ZnO (P63mc) with Pb on 6.25% of the Zn sites (2.6×10²¹ cm⁻³), periodic array of neutral dopants, at the undoped r2SCAN lattice, no spin-orbit coupling; DFT-r2SCAN (remark: not checked against measurements); band velocity relative to the undoped band's (corrected for the array's band folding, conduction band, at the level that one electron per dopant would reach): 0.89; spectral weight kept by the unfolded band (conduction band, at the level that one electron per dopant would reach): 61 %; share of the band on Pb (conduction band, at the level that one electron per dopant would reach): 9.3 %; share of the band on the replaced atom before doping (conduction band, at the level that one electron per dopant would reach): 2.6 %
oxygen outdiffusion at the ruthenium (10-11) surface, 10 O adatoms per cell (15.1 nm⁻²), the most weakly bound one resurfacing from its preferred site at most 2.15 Å deep to its preferred surface site while the rest remain adsorbed; RPBE + harmonic transition-state theory on rescaled rev-vdW-DF2 geometries and vibrations (remark: not checked against measurements; a lower route may have been missed; the highest saddle may be that of a move along the surface); log10 of the rate constant in s⁻¹ (200 °C): 0.5; log10 of the rate constant in s⁻¹ (300 °C): 2.7; log10 of the rate constant in s⁻¹ (400 °C): 4.3
clean GaP(110), etch step (*P)2(*PBr)GaBr → the surface without it + GaBr(g) (GaBr leaving; once the site has reacted with 1 Br2), 1.25 nm^2 surface supercell; rev-vdW-DF2//r2SCAN+rVV10 (remark: not checked against measurements; a spin crossing wasn't calculated; it's only for a move to another site; the saddle may be that of another motion); overall barrier (largest rise from any state to a later one, desorption included): 2.51 eV
hexagonal NbSi2 (P6222), In diffusing by the vacancy mechanism, substitutional on the Si site, paired with V_Si; RPBE on r2SCAN geometries (remark: the same calculation in r2SCAN missed its lab check); activation energy of diffusion at a fixed vacancy concentration: 0.63 eV
rutile GeO2, Os_Ge, charge 0, spin 1, about D2h symmetry, nucleus: O with 2 Ge at 1.88 Å and 1 Os at 1.95 Å, 1.95 Å from the atom with the most spin, mean of 2 alike; DFT-HSE06; isotropic ¹⁷O hyperfine coupling a: 1.15 MHz; axial ¹⁷O hyperfine coupling b (A∥ = a + 2b): -4.89 MHz; quadrupole coupling eQVzz/h of ¹⁷O: 7.28 MHz; field-gradient asymmetry η: 0.02; net spin on the atom (in its Voronoi cell): 0.094 electrons; net p spin on the atom (in its PAW sphere): 0.047 electrons
a 2-atom In cluster on bare Si(100), with buckled dimers (p(2×2)), lowest flat-lying form; r2SCAN+rVV10; shortest In-In distance within the cluster: 2.87 Å; shortest distance to a surface Si atom: 2.66 Å; net Bader charge on the cluster: 0.65 e; net Hirshfeld spin moment on the cluster: 0.0 μB; adhesion energy against the free cluster frozen in this shape (positive if bound): 4.99 eV
monoclinic Ga2O3, nearest-neighbor V_O–Sn_Ga pair, on an Ga site with 6 O neighbours (mean 2.00 Å) and an O site with 4 Ga neighbours (mean 2.01 Å), total moment 1 μB at q = +2 and 0 μB at q = +1, metastable geometry at q = +2 and +1; DFT-r2SCAN (remark: one charge is never the lowest (negative U); the pair isn't bound at some charges; such barriers missed their lab check, and real ones can be far lower); Marcus capture barrier (electron capture at charge +2): 0.02 eV
β-Si3N4 (P63/m), nearest-neighbor V_N–Al_Si pair, charge -1, Cs symmetry, local vibrational mode: the 2nd highest of 2, mostly of atoms other than the defect's Al, in a phonon gap; PBEsol at r2SCAN's lattice (remark: its lab check passed, but had no case like this); harmonic wavenumber: 819 cm-1